Computed values

crystal, symmetry, method, excess enthalpy over a mechanical mixture of P-43m Al3GaAs4 and P-43m In3GaAs4 [meV per atom]
AlIn2GaAs4, P-42m, PBE+D3(BJ), 8.071